First-principles data

When Hf on Y's site next to N on O's site in cubic Y2O3 in Ia-3 (charge 0, C1 symmetry) is calculated with RPBE at r²SCAN's lattice, the N-Hf bond distance at the defect site is 2.044 Å.